Computed values

* CdClI in P2$_1$/m, no. 11: r²SCAN+D3(BJ) volume 32 Å³/atom